First-principles data

| Crystal | Symmetry | Method | Remark | ΔH<sub>mix</sub> relative to CaPdO<sub>3</sub> (Cmcm) and SrPdO<sub>3</sub> (Cmcm) [meV atom⁻¹] |
|---|---|---|---|---|
| SrCaPd<sub>2</sub>O<sub>6</sub> | Amm2, No. 38 | HSE06 | doubtful: it includes the strain energy of another functional's geometry | 6.949 |